First-principles data

L12 FeNi3 was studied in PBEsol, where its DOS within ~0.2 eV of E_F equals 0.748 states/eV per atom, its average electron speed at the Fermi level equals 3.184 10⁵ m/s, its spin polarization P close to the Fermi level equals -59.91 %, its Voigt–Reuss–Hill shear modulus equals 108.1 GPa, its polycrystalline Young's modulus (Hill) equals 279.3 GPa and its c11 equals 312.6 GPa. In the lab, FeNi3 (Pm-3m) shows a C11 of 246 GPa (298 K).
IrPt2Te6 (C2/m, monoclinic) was studied in vdW-DF-C09, where its DOS within ~0.2 eV of E_F equals 0.236 states/eV per atom.
HfVSi4 (Amm2, orthorhombic) was studied in PBE, where its DOS within ~0.2 eV of E_F equals 0.615 states/eV per atom.
Within PBEsol, a sheet of CoPd5Br2 is found to have a DOS within ~0.2 eV of E_F of 1.200 states/eV per atom, a spin polarization P close to the Fermi level of -52.25 % and a max. atomic spin moment m_s of 2.344 μ_B.
CrWN2 (R-3m, rhombohedral) was studied in PBEsol (remark: not the ground state), where its DOS within ~0.2 eV of E_F equals 0.554 states/eV per atom, its average electron speed at the Fermi level equals 4.393 10⁵ m/s, its spin polarization P close to the Fermi level equals 32.49 % and its max. atomic spin moment m_s equals 2.208 μ_B.
La2ScTiO6 (P4/mmm) (at 4 GPa) was studied in PBE, where its DOS within ~0.2 eV of E_F equals 0.412 states/eV per atom and its spin polarization P close to the Fermi level equals 16.80 %.
Al2Re (P-3m1, trigonal) was studied in PBEsol, where its DOS within ~0.2 eV of E_F equals 0.236 states/eV per atom, its average electron speed at the Fermi level equals 8.011 10⁵ m/s, its c11 equals 344.7 GPa, its c12 equals 127.0 GPa, its c13 equals 84.29 GPa and its c33 equals 419.7 GPa.
CoIr2 (P-3m1, trigonal) (+3% isotropic strain within the (0001) plane) was studied in PBE, where its DOS within ~0.2 eV of E_F equals 1.220 states/eV per atom, its average electron speed at the Fermi level equals 4.129 10⁵ m/s, its spin polarization P close to the Fermi level equals -20.98 %, its max. atomic spin moment m_s equals 1.579 μ_B, its energy difference ΔE with respect to the unstrained lattice equals 46.30 meV atom⁻¹ and its mean biaxial stress (tension positive) equals 17.22 GPa.
Ni2Cu3 (I4/mmm, tetragonal) (uniaxially strained by +1% along [110]) was studied in r²SCAN (remark: doubtful), where its DOS within ~0.2 eV of E_F equals 0.715 states/eV per atom.
ScBN2 (Cmm2, orthorhombic) (lattice parameters set to AlBN2 values) was studied in optB88-vdW, where its DOS within ~0.2 eV of E_F equals 0.198 states/eV per atom and its average electron speed at the Fermi level equals 5.081 10⁵ m/s.
Within PBEsol, titanium(III) nitride (Fm-3m, cubic) (lattice parameters set to ZrN values) is found to have a DOS within ~0.2 eV of E_F of 0.567 states/eV per atom and an average electron speed at the Fermi level of 5.634 10⁵ m/s.
Within r²SCAN, niobium(IV) oxide (I41/amd, tetragonal) (+1.5% isotropic strain within the (001) plane) is found to have a DOS within ~0.2 eV of E_F of 0.260 states/eV per atom.
CuPt-type GaAs0.5Sb0.5 (-0.75% isotropic strain within the (0001) plane) was studied in PBEsol, where its DOS within ~0.2 eV of E_F equals 0.025 states/eV per atom, its energy difference ΔE with respect to the unstrained lattice equals 1.327 meV atom⁻¹ and its mean biaxial stress (tension positive) equals -1.009 GPa.
CoAuCu2Sn4 (P2/m) (-1% biaxial strain in the (001) plane) was studied in LDA, where its DOS within ~0.2 eV of E_F equals 0.501 states/eV per atom.
CoPt (Pm-3m, cubic) was studied in r2SCAN+rVV10, where its DOS within ~0.2 eV of E_F equals 0.774 states/eV per atom, its average electron speed at the Fermi level equals 4.586 10⁵ m/s, its spin polarization P close to the Fermi level equals -77.44 % and its max. atomic spin moment m_s equals 2.196 μ_B. In the lab, CoPt (CuAuI type, P4/mmm) shows an ordered moment of 1.6 μB (for Co, atomically ordered).
Within rev-vdW-DF2, WVS2Se2 (P3m1, trigonal) (+2.4% biaxial strain parallel to (0001), zero out-of-plane strain) is found to have a DOS within ~0.2 eV of E_F of 0.335 states/eV per atom, a spin polarization P close to the Fermi level of -54.14 %, a max. atomic spin moment m_s of 0.746 μ_B, an energy difference ΔE with respect to the unstrained lattice of 14.81 meV atom⁻¹ and a mean biaxial stress (tension positive) of 5.102 GPa.
Within PBE, KCu4Se3 (P4/mmm, tetragonal) is found to have a DOS within ~0.2 eV of E_F of 0.408 states/eV per atom.
Within LDA (VWN), Bi2Pd (I4/mmm, tetragonal) (uniaxially strained by -3.6% along [110]) is found to have a DOS within ~0.2 eV of E_F of 0.405 states/eV per atom and an average electron speed at the Fermi level of 8.897 10⁵ m/s.
In3GaN3Sb (Pm, monoclinic) was studied in r2SCAN+rVV10, where its DOS within ~0.2 eV of E_F equals 0.189 states/eV per atom.
PdHgPb4 (I422, tetragonal) was studied in AM05, where its DOS within ~0.2 eV of E_F equals 0.403 states/eV per atom.
Within PBEsol, ScVSi2 (Pmma, orthorhombic) is found to have a DOS within ~0.2 eV of E_F of 0.887 states/eV per atom.
An isolated sheet of Ta2PdS6 (isotropic in-plane strain of +1.6%) was studied in r²SCAN, where its DOS within ~0.2 eV of E_F equals 0.097 states/eV per atom.
Zn4ZrSb2As2 (P4/mmm) (+3% biaxial strain in the (001) plane) was studied in PBE, where its DOS within ~0.2 eV of E_F equals 0.300 states/eV per atom and its mean biaxial stress (tension positive) equals 2.631 GPa.
Within optB88-vdW, CdFeOS (R3m, rhombohedral) (uniaxially strained by -1% along [0001]) (remark: doubtful: the average over energy may be far from the value at the Fermi level itself, and can even change the other way) is found to have a DOS within ~0.2 eV of E_F of 0.695 states/eV per atom.
dimanganese antimonide (P4/nmm, tetragonal) (spin polarization neglected) was studied in WC, where its DOS within ~0.2 eV of E_F equals 1.387 states/eV per atom.
Within PBEsol, an isolated sheet of niobium(IV) selenide is found to have a DOS within ~0.2 eV of E_F of 0.901 states/eV per atom.
NiIn2 (I4/mmm, tetragonal) was studied in RPBE, where its DOS within ~0.2 eV of E_F equals 0.586 states/eV per atom.
Within r2SCAN+SOC, V6BC3 (Amm2, orthorhombic) is found to have a DOS within ~0.2 eV of E_F of 0.483 states/eV per atom.
Within LDA, Cu3Au-type Ni3Pt is found to have a DOS within ~0.2 eV of E_F of 1.748 states/eV per atom, an average electron speed at the Fermi level of 2.438 10⁵ m/s, a spin polarization P close to the Fermi level of -46.83 % and a max. atomic spin moment m_s of 0.535 μ_B.
Within LDA, vanadium(III) nitride (Fm-3m, cubic) (lattice parameters set to NbN values) is found to have a DOS within ~0.2 eV of E_F of 1.283 states/eV per atom, a spin polarization P close to the Fermi level of 47.07 % and a max. atomic spin moment m_s of 0.878 μ_B.
Within LDA, a sheet of VPBr (+1% biaxial strain in its plane) is found to have a DOS within ~0.2 eV of E_F of 0.997 states/eV per atom.
Within LAK, B2NSb (P-3m1, trigonal) is found to have a DOS within ~0.2 eV of E_F of 0.246 states/eV per atom.